First-principles data

With r2SCAN, we obtain for Mg2Ni2Ga (C2/c) a ΔHf of -0.3 eV per atom.

With r2SCAN, we obtain for Pb3ZrTi2O9 (Pmm2) a ΔHf of -2.6 eV per atom.